First-principles data

Compound	Symmetry	Case	Method	Remark	Result
Nb2Pt2Se5Te3	P3m1, No. 156	-	rVV10+SOC	-	density of states N(E) averaged over approximately E_F ± 0.4 eV 0.519 states/eV per atom
AlB2-type tungsten diboride	P6/mmm, No. 191	-	WC	-	density of states N(E) averaged over approximately E_F ± 0.4 eV 0.438 states/eV per atom
Zr5CrN6	C2/m, No. 12	-	DFT (LDA)	not the ground state	density of states N(E) averaged over approximately E_F ± 0.4 eV 0.415 states/eV per atom; degree of spin polarisation around E_F 16.58 %; maximum local spin moment 2.263 μB
SnSi6C3Ge4	Cm	+1.5% uniaxial strain along [100], other dimensions held	DFT-PBEsol	-	density of states N(E) averaged over approximately E_F ± 0.4 eV 0.189 states/eV per atom
W2Fe6SiGe3	I4mm	-	DFT-r2SCAN	-	density of states N(E) averaged over approximately E_F ± 0.4 eV 0.541 states/eV per atom
Zr5PtFe4	P4/mmm, No. 123	no spin	DFT (LDA)	-	density of states N(E) averaged over approximately E_F ± 0.4 eV 0.782 states/eV per atom
Ba3La6CoCu2	P-31m, No. 162	-	DFT-HSE06	-	density of states N(E) averaged over approximately E_F ± 0.4 eV 1.361 states/eV per atom
Ru4Rh2NiAl7	C2/m, No. 12	at 9 GPa	DFT-r2SCAN	-	density of states N(E) averaged over approximately E_F ± 0.4 eV 0.269 states/eV per atom
Nb3Si5C6Ge2	P3m1, No. 156	-	r2SCAN+rVV10	-	density of states N(E) averaged over approximately E_F ± 0.4 eV 0.313 states/eV per atom
ZrPt5Co2	I4/mmm, No. 139	spins ferromagnetic	DFT-r2SCAN	-	density of states N(E) averaged over approximately E_F ± 0.4 eV 0.698 states/eV per atom; degree of spin polarisation around E_F -40.32 %; maximum local spin moment 2.219 μB
LiFeI4	P2/m	no spin	DFT (LDA)	-	density of states N(E) averaged over approximately E_F ± 0.4 eV 1.233 states/eV per atom
paramelaconite (Cu4O3)	-	-	DFT-r2SCAN	doubtful: the average over energy may be far from the value at the Fermi level itself, and can even change the other way	density of states N(E) averaged over approximately E_F ± 0.4 eV 0.173 states/eV per atom; degree of spin polarisation around E_F -7.75 %
Co3NiIn12	Amm2, No. 38	-	DFT-r2SCAN	-	density of states N(E) averaged over approximately E_F ± 0.4 eV 0.433 states/eV per atom
HfCo2Sn	P4_2/mmc, No. 131	spins alternating (110) planes	DFT-r2SCAN	-	density of states N(E) averaged over approximately E_F ± 0.4 eV 0.638 states/eV per atom; maximum local spin moment 1.071 μB
Au3InSb2	Cmcm	+1% uniaxial strain along [100]	DFT-r2SCAN	-	density of states N(E) averaged over approximately E_F ± 0.4 eV 0.356 states/eV per atom; elastic strain energy 0.264 meV/atom; longitudinal stress in uniaxial tension (+) or compression (−) 0.389 GPa
W2Zr2S5Se3	P3m1, No. 156	-	DFT-HSE06	-	density of states N(E) averaged over approximately E_F ± 0.4 eV 0.210 states/eV per atom
Ti7MnB8	Cm, No. 8	-	SCAN+rVV10	-	density of states N(E) averaged over approximately E_F ± 0.4 eV 0.412 states/eV per atom
TiMo3S2Te6	P3m1, No. 156	-	MS-PBEl	-	density of states N(E) averaged over approximately E_F ± 0.4 eV 0.281 states/eV per atom
Ti2TaNbCo4Al4	Cm, No. 8	-3% biaxial strain in the (001) plane	DFT-PBEsol	-	density of states N(E) averaged over approximately E_F ± 0.4 eV 0.614 states/eV per atom; elastic strain energy 20.98 meV/atom; avg. in-plane stress (+ = tension) -7.982 GPa
BaV5O8	P4/m	-	DFT-r2SCAN	-	density of states N(E) averaged over approximately E_F ± 0.4 eV 0.280 states/eV per atom
Y4Co2Sn5	C2/m, No. 12	-	DFT-PBEsol	-	density of states N(E) averaged over approximately E_F ± 0.4 eV 0.662 states/eV per atom
TiWCo9Cu	R3m	-	DFT-r2SCAN	doubtful	density of states N(E) averaged over approximately E_F ± 0.4 eV 0.802 states/eV per atom; degree of spin polarisation around E_F -64.05 %; maximum local spin moment 1.640 μB
La5Zn3	P6_3/mcm, No. 193	-	DFT (LDA)	-	density of states N(E) averaged over approximately E_F ± 0.4 eV 1.391 states/eV per atom
TaMo3SSe7	Pm, No. 6	-	HSE06+D3(BJ)	-	density of states N(E) averaged over approximately E_F ± 0.4 eV 0.213 states/eV per atom